First-principles data

## SnPb₃Se₄ (Cm)
HSE results
remark: doubtful: it includes the strain energy of another functional's geometry
alloy formation enthalpy from the Pnma parent compounds SnSe and PbSe: 1.213 meV atom⁻¹